DFT results

TASK on r²SCAN+rVV10 geometries gives WZ Al0.75Sc0.25N(0001) between (0001)-oriented hafnium plates with no voltage across them (single-domain film 8 cation planes thick, less abundant cation ordered in zigzag chains, hexagonal close-packed hafnium strained to match the film) (remark: the same calculation in HSE06 missed its lab check; an interface reacted) an electron Schottky barrier height with polarization pointing away from the interface of 1.32 eV, a Φ_n (P pointing toward the interface) of 2.19 eV, a Φ_p (P pointing away from the interface) of 3.51 eV and a p-type Schottky barrier with polarisation pointing towards the interface of 2.64 eV. LDA on r²SCAN+rVV10 geometries predicts that an orthorhombic (Pca2_1) HfO2(001) ferroelectric capacitor with Mo-terminated MoN(0001) electrodes at zero bias (film: 8 cation layers, single domain, electrodes: NiAs-type MoN strained to film, interfaces: abrupt, polarization reference: cubic fluorite) (remark: the same calculation in HSE06 missed its lab check; the electrode is strained by up to 5.7%) has an electron Schottky barrier height with polarization pointing away from the interface of 1.39 eV, a Φ_n (P pointing toward the interface) of 1.81 eV, a Φ_p (P pointing away from the interface) of 2.93 eV and a p-type Schottky barrier with polarisation pointing towards the interface of 2.52 eV. HSE06 band edges on the r²SCAN+rVV10 line-up predicts that an MFM capacitor at 0 V (ferroelectric: tetragonal P4mm PbTiO3 (001), both electrodes: Pd (001)) (16 cation planes thick, ending in TiO2 below and PbO above, fcc Pd strained to fit the film, abrupt single-domain model, polarized away from the top interface) (remark: this method missed its lab check; carriers spilled into the film in r2SCAN+rVV10, so barriers and fields reflect a pinned band edge, not the interface) has an electron Schottky barrier height with polarization pointing away from the interface of 1.89 eV, a Φ_n (P pointing toward the interface) of 0.47 eV, a Φ_p (P pointing away from the interface) of 0.94 eV and a p-type Schottky barrier with polarisation pointing towards the interface of 2.37 eV. PBEsol on r²SCAN+rVV10 geometries predicts that a shorted capacitor of wurtzite Al0.75Sc0.25N (0001) between Ta-ended TaN(111) electrodes (8 cation planes thick, ordered alloy with zigzag chains of the rarer cation, rock-salt TaN strained to fit the film, abrupt single-domain model) (remark: the same calculation in HSE06 missed its lab check; an electrode reconstructed) has an electron Schottky barrier height with polarization pointing away from the interface of 1.22 eV, a Φ_n (P pointing toward the interface) of 1.42 eV, a Φ_p (P pointing away from the interface) of 2.36 eV and a p-type Schottky barrier with polarisation pointing towards the interface of 2.16 eV.